Calculated properties

| Formula | Symmetry | System | Functional | Remark | Result |
|---|---|---|---|---|---|
| amorphous In-Ga oxide (In:Ga = 1:5) | - | Ga atom (with a share of the trapped electrons; neighbours O at 1.93, 1.98 and 1.98 Å; nearest metal In at 2.66 Å; 1.83 Å from the defect) at an O vacancy (charge 0; the missing O was bonded to 1 In and 2 Ga; nearest metals In at 1.8 Å, Ga at 1.8 Å, Ga at 3.0 Å, Ga at 3.1 Å and Ga at 3.5 Å) | LAK on r²SCAN geometries | such values missed their lab check; a learned potential made the glass; the sign means little, as η is near 1 | gallium-71 quadrupolar coupling C_Q -24.6 MHz; quadrupolar asymmetry parameter ηQ 0.99 |
| In-Zn-O in the amorphous phase (In:Zn at. ratio 1:1) | - | hydroxyl's O at interstitial H (charge -1; with two electrons trapped on metals) | HSE06 ΔSCF on r²SCAN geometries | a learned potential made the glass; most sites may ionize in a larger cell; some sites aren't minima in HSE06; most sites include a lasting rearrangement of the glass; most sites are probably less stable than at charge +1 | 1σ width of the O 1s core-level shift (CLS) distribution for 30 sites 0.46 eV |
| α-Al2O3 | - | chromium replacing aluminum, charge -2, spin 5/2, about C3 symmetry, nucleus: Al with 6 O at 1.78 to 2.00 Å, 3.85 Å from the atom with the most spin, mean of 3 alike | PBEsol on HSE06 geometries | - | quadrupole coupling constant CQ(²⁷Al) -5.84 MHz; spin-up minus spin-down electron count in the atom's Voronoi cell 0.003 electrons |
| a free-standing (100) film of 6 cation layers cut from rutile (P42/mnm) SnO2 | - | 2×1 cell, with 1 × (O added as a peroxide) on each face per 30 Å² cell | one-shot HSE06 on r²SCAN+rVV10 orbitals and geometries | not checked against measurements | γ_surf (mean of both faces, relative to the crystal and free O2 at 0 K) 2.05 J/m²; total energy referenced to the bulk P42/mnm rutile phase and isolated O2 molecules (T = 0 K) 647.0 meV per cation; peroxide formation energy per added O, referenced to the clean slab and O2 (negative = exothermic) 1.333 eV; IE shift vs. bare film (from bulk Ev, avg. of both faces) 0.77 eV |
| Cr at the Σ13 (510)[001] symmetric tilt grain boundary in bcc Mo | - | substituting for Mo 2.2 Å from the boundary plane, one solute atom per 0.76 nm² | DFT-r2SCAN | this method missed its lab check | segregation energy ΔE_seg from a bulk Mo substitutional site (negative if bound) -0.02 eV |
| cubic Y2O3 | - | titanium replacing yttrium, charge +2, spin 1/2, on the Y site with 6 O at a mean 2.28 Å, about C1 symmetry, nucleus: O with 4 Y at 2.21 to 2.38 Å, 2.75 Å from the atom with the most spin | DFT-HSE06 | - | ¹⁷O isotropic hyperfine coupling constant -14.7 MHz; anisotropic ¹⁷O hyperfine coupling constant b (A∥ = a + 2b) -13.9 MHz; spin-up minus spin-down electron count in the atom's Voronoi cell 0.080 electrons; s-orbital spin population in the atom's PAW sphere 0.002 electrons; PAW-sphere p spin population of the atom 0.074 electrons |
| Mg-doped InAlP2 (P-4m2, 6.25% of Al sites substituted, 6.8×10²⁰ cm⁻³) | - | long-range-ordered alloy, regularly spaced neutral dopants, constrained to the pristine r2SCAN cell, no SO coupling | HSE06 on r²SCAN geometries | this method missed its lab check | calculated dopant-induced band-gap change ΔEg between host-derived band edges -0.027 eV |
| hexagonal AlN | P6_3mc | brittle cleavage along a (10-10) sheet of Si solutes occupying Al lattice sites, wurtzite, 1.62 Si atoms/nm² (1 per 4 primitive surface cells), charge-neutral supercell, cleaved across an interlayer spacing of 1.79 Å, both faces terminated by Al and N, Si at the relaxed surface after cleavage | DFT-r2SCAN | may depend on the slab's thickness; may be a surface state | vacuum-referenced binding energy of the highest occupied state of the Si-bearing face 3.82 eV |
| bare Pt(111) | - | ordered monolayer of the thiol C11H25NS (R-SH → RS* + ½ H2, R = 11-aminoundecyl), 3.75 molecules per nm², 1 per cell | rev-vdW-DF2 | - | total number of gauche linkages in the tails 0 per cell; number of adsorbate–surface bonds averaged over the molecules 3 per molecule; mean bond length between adsorbate S and surface Pt 2.51 Å |
| Si-Si bond scission of SiH3-SiH3 by water in aqueous solution (silicon cluster model) | - | direct mechanism in pure water, no adduct, 2 extra explicit H2O | DLPNO-CCSD(T)/CBS//B3LYP-D4 plus ωB97M-V/SMD solvation | this method missed its lab check | Gibbs free energy of association of the separated reactants into the reactant complex at 25 °C 24.0 kJ mol⁻¹; Gibbs energy of the transition state relative to the separated reactants (Si-O forming, Si-Si breaking and H transfer, 25 °C) 160.6 kJ mol⁻¹; G_rel of the product complex (25 °C, reference: infinitely separated reactants) -49.9 kJ mol⁻¹ |
| Ga-Zn-O in the amorphous phase (Ga:Zn at. ratio 2:1) | - | O atom (neighbours Ga at 1.87 Å (which has 4 O), Ga at 1.88 Å (5 O), Zn at 1.96 Å (3 O)), quenched, defect-free, sample ID 4, 1 eV broadening applied, energy calibrant: measured ZnO peak | LAK with a full core hole on r²SCAN geometries | such values missed their lab check; a learned potential made the glass | photon energy at which the O K-edge absorption cross section first reaches 0.25 Mb 532.65 eV; center of gravity of the O K-edge absorption from 528 to 548 eV 538.55 eV; E_peak (O K-edge XAS, peak 1 of 3) 534.2 eV; energy position of oxygen K-edge XANES peak 2 of 3 538.0 eV; O K-edge XANES peak position (peak 3 of 3) 544.3 eV |
| Ag substituting for Co at the coincidence interface of Si-terminated CoSi2(111) with Ta-terminated WC-type TaN(0001) | - | 0.86 nm² of interface per solute atom, surface cell ratio 7:12, relative rotation 10.9°, residual TaN strain -2.2% / -2.2% | DFT-PBEsol | the same calculation in r2SCAN missed its lab check; an idealized interface, with no sites tried inside the TaN; the conductor would break within itself first | Rice-Wang change in cleavage work per impurity atom (negative when embrittling), impurity left on the CoSi2 side of the cleaved interface -0.73 eV |
| aqueous cleavage of the Sn-O bond of Sn(OH)3-OZn(OH)(H2O)2 (a cluster model of an oxide of In, Ga, Zn or Sn, such as IGZO or ITO) by HF with H3O⁺ | - | pathway with the new ligand coordinating to the metal first, 3 additional explicit waters, preformed etchant complex at 1 mol/L | r²SCAN-D4/SMD//B3LYP-D4 | this method missed its lab check; the change with temperature is unreliable; the metal has fewer neighbors than in many solids, so may react far more easily than its film; the metal may hold too few waters; ωB97M-V's barriers on metals are below measured ones; forms with a further bridge, which can be much lower, were left out | per-bond log10 TST rate (rate in s⁻¹) for 1 M preassociated etchant at T = 80 °C 7.5 |
| 4H-SiC | - | scandium–phosphorus complex (Sc_Si–P_Si), most favourable atomic arrangement for each defect charge | DFT-r2SCAN | not checked against measurements | relaxation volume for q = +1, EF at the VBM 6.6 Å³; Ω_rel for q = +1 with EF at the conduction-band minimum 7.0 Å³; ∂E^f/∂ε_biax, (001) plane, tensile ε > 0, q = +1, EF = VBM -260 meV/%; strain derivative of the defect formation energy for uniaxial stress along [100] (tensile strain positive), charge state +1, EF at the VBM, minimum over defect orientations -125 meV/%; strain coefficient of the formation energy (tension positive) for uniaxial loading along [100] with free lateral relaxation, most positive over orientations, charge +1, Fermi level at EV -84 meV/% |
| trimethylsilylated α-cristobalite SiO2(101), with 2.4 OSiMe3 and 2.4 OH per nm² | - | reaction O-H* + ZnEt2 → O-ZnEt* + C2H6 (first ligand exchange), 1.63 nm² surface cell | transition-state theory on rev-vdW-DF2//r²SCAN+rVV10 | r2SCAN+rVV10 missed its lab check on barriers | log10 reaction rate (s⁻¹ per free site, from the gas, 1 Torr, 100 °C) -4.0; log10 reaction rate (s⁻¹ per free site, from the gas, 1 Torr, 200 °C) -3.3; log10 reaction rate (s⁻¹ per free site, from the gas, 1 Torr, 300 °C) -2.9; log10 reaction rate (s⁻¹ per free site, from the gas, 1 Torr, 400 °C) -2.5; log10 k for the surface reaction of the adsorbed reactant (k in s⁻¹, 100 °C) 1.6; log10 k for the surface reaction of the adsorbed reactant (k in s⁻¹, 200 °C) 3.8 |
| Pbcn HfO2 (100) slab in vacuum (6 cation layers) | - | Miller indices referred to a 4.9 × 5.7 × 5.2 Å cell, under -1.5% biaxial strain, clean surfaces | HSE06 on r²SCAN+rVV10 geometries | not checked against measurements; it may have no barrier to the lower form; only metastable | γ_surf (mean of both faces, relative to the equally strained crystal) 2.08 J/m²; total energy referenced to the zero-strain bulk monoclinic phase (space group P21/c) 703.1 meV per cation; magnitude of the vacuum-level offset between the two faces 0.00 eV |
| bare Au(111) | - | ordered monolayer of the thiol C11H24OS (R-SH → RS* + ½ H2, R = 11-hydroxyundecyl), 3.92 molecules per nm², 2 per cell | r²SCAN+rVV10 on rev-vdW-DF2 geometries | not checked against measurements; without the metal adatoms that real thiolates bind; without the herringbone reconstruction | energy change per molecule on reaction of the gas with the uncoated surface (negative if energy is released) -1.57 eV |
| clean β-Ga2O3(010) slab | - | ordered monolayer of the sulfonic acid C12H26O3S (R-SO3H → RSO3* + H*, R = dodecyl, H* on a surface anion) | rev-vdW-DF2 | not checked against measurements; the uncoated surface has a lower, rebuilt form; a small difference, which magnifies errors | differential reaction energy per molecule from 1.46 to 2.91 molecules/nm² (negative = favorable) -3.4 eV; differential reaction energy per molecule from 2.91 to 4.37 molecules/nm² (negative = favorable) -3.2 eV |
| bare amorphous-InGaZnO4 surface | - | band of the Al-C stretch of CH3 bonded to Al (one mode per cell) at the reacting site before the step AlMe2* → AlMe* + Me* (earlier: AlMe3 monomer dissociates at its bond to Me), 1.2 nm² supercell | rev-vdW-DF2 | one small patch, and a learned potential made the glass | average length of the bonds undergoing the stretching vibration 2.001 Å |
| rhombohedral BaTiO3 | - | lead replacing barium | r²SCAN with HSE06 band edges | spin-orbit coupling matters here, and is left out; the host's gap is unsure | (2+/0) level relative to the valence band maximum 0.60 eV; (2+/0) level's depth below the conduction band minimum 3.36 eV |
| reactant complex of the gas-phase protolysis MoO2(acac)2 + HCOOH → MoO2(HCOO)(acac) + Hacac | - | singlet; Hacac: acetylacetone (enol), acac: acetylacetonate | PW6B95-D3(BJ)//ωB97X-D3(BJ) | not checked against measurements | ΔH(298 K) relative to separated reactants -44.6 kJ mol⁻¹ |
| cubic CoAl | Pm-3m | biaxial tension, εxx = εyy, σzz = 0, z ⊥ (100) | RPBE | - | in-plane Cauchy stress (σ1 + σ2)/2 under 0.8% biaxial strain 2.31 GPa; in-plane Cauchy stress (σ1 + σ2)/2 under 2% biaxial strain 5.75 GPa; in-plane Cauchy stress (σ1 + σ2)/2 under 4% biaxial strain 10.9 GPa |
| bare MgO(100) | - | surface O atom (bonded to 4 Mg, and to Si of the adsorbate; 0.3 Å above the adsorbate-free surface's top heavy atom) beside intact adsorbed SiH2I2, coverage 0.71 per nm² | PBEsol ΔSCF on r²SCAN+rVV10 geometries | its lab check passed, but had no case like this | BE(O 1s) relative to E_vac of the surface prior to adsorption (single-line experimental calibration) 535.72 eV; ΔBE(O 1s) vs. the substrate peak 1.68 eV |
| hexagonal NbSi2 | P6_222 | platinum replacing silicon, Δμi ≤ 0 and vacancy E_f ≥ 0 as the only bounds on the rich limits, no limits from other compounds | optB86b-vdW on r²SCAN geometries | not checked against measurements | Pt impurity formation energy in the Nb-rich limit, referenced to bulk Pt -0.02 eV; Pt impurity formation energy in the Si-rich limit, referenced to bulk Pt 0.78 eV |
| the gas-phase dissociation RuH(hfac)(CO)2⁻ → RuH(hfac)(CO)⁻ + CO | - | hfac: hexafluoroacetylacetonato | ωB97M-V//ωB97X-D3(BJ) | not checked against measurements | energy change on dissociation at 0 K 1.63 eV |
| saddle point for the gas-phase WCl6 + CH3SH → W(CH3S)Cl5 + HCl protonolysis reaction | - | reaction path with spin multiplicity 1 | ωB97X-V | - | length of the breaking W–Cl bond 2.94 Å; Mayer bond order of the scissile tungsten–chlorine bond 0.46; length of the breaking H–S bond 1.70 Å; Mayer bond order of the scissile hydrogen–sulfur bond 0.37; incipient W–S bond distance 2.55 Å; Mayer bond order between the bond-forming W and S atoms 0.83 |
| rock salt AlN with In on 12.5% of the cation sites and Y on 12.5% of the cation sites | - | stress-free, one quasi-random Al36In6Y6N48 cell | r²SCAN+rVV10 | not checked against measurements | cell length a 4.268 Å |
| amorphous In-Ga-Zn oxide (In:Ga:Zn = 3:2:1) | - | Ga atom (neighbours O at 1.82, 1.83 and 1.90 Å; H at 1.57 Å; nearest metal In at 3.19 Å; 1.57 Å from the defect) at an O vacancy holding one H (charge -1; as H on metal; the missing O was bonded to 1 In and 2 Ga; nearest metals Ga at 1.8 Å, In at 2.4 Å, Ga at 2.8 Å, In at 3.4 Å and Ga at 3.5 Å) | DFT-r2SCAN | not checked against measurements; a learned potential made the glass; it may ionize in a larger cell; metals trap two of the electrons, and in HSE06 such forms are almost never as stable as charge +1; without the cell's charged background, about 0.2 eV higher per unit of positive charge; with the core hole its sign may differ | initial-state Ga 1s core-level binding energy shift relative to the Ga average in the defect-free film -0.16 eV; Ga 1s binding energy shift in the initial-state approximation, relative to the same atom without the defect 0.08 eV |
| polar orthorhombic (Pca21) HfO2 with La on 6.25% of the cation sites and compensating vacancies on 1.56% of the O sites | - | -1% biaxially strained (111) film, disorder represented by a single Hf30La2O63 SQS, concerted polarization flip via Pbcm as the oxygens pass between cations from one side of their plane to the other | r²SCAN+rVV10 | not checked against measurements | ferroelectric switching barrier 148.3 meV per formula unit; energy of the switched state referenced to the as-built state, dopants staying on the same sites 8.6 meV per formula unit; switched charge density along c divided by two (Ps) 65.3 μC/cm²; out-of-plane component of the spontaneous polarization (Ps) 38.4 μC/cm² |
| amorphous form of In2O3 | - | In atom (bonded to 5 O and 2 H; to 6 O without the defect; 2.02 Å from the defect) at an O vacancy holding two H (charge 0; as two H on metals; the missing O was bonded to 4 In; nearest metals In at 2.0 Å, In at 2.2 Å, In at 2.3 Å, In at 2.4 Å and In at 3.3 Å) | LAK on r²SCAN geometries | such values missed their lab check, which had only other elements; a learned potential made the glass | C_Q(¹¹⁵In) -94 MHz |
| gaseous SbH2(OtBu) | - | name: (tert-butoxo)dihydridoantimony | ωB97M-V without VV10//ωB97X-D3(BJ) | - | total dipole moment 0.95 D |
| cubic OsAl | Pm-3m | W impurity, Δμi ≤ 0 and vacancy E_f ≥ 0 as the only bounds on the rich limits, no limits from other compounds | PBEsol on r²SCAN geometries | the same calculation in r2SCAN missed its lab check | equilibrium activation energy Q for diffusion via Al vacancies in the Os-rich limit, measured from its lowest-energy site 7.73 eV; Q (V_Al mechanism, equilibrium, Al-rich, from the most stable site) 8.43 eV |